First-principles data

| formula | space group | case | theory | result |
|---|---|---|---|---|
| AlAs3GaIn | No. 156 | neutral Ga_Al, 24-site supercell | PBEsol | mean outward displacement of first-shell atoms from the defect site 0.007 Å; maximum atomic displacement in the host lattice 0.013 Å |
| ordered Sc0.5Al0.5Zr2N | No. 187 | - | PBE | density of electronic states g(E) within roughly 0.4 eV on either side of the Fermi level 0.670 states/eV per atom |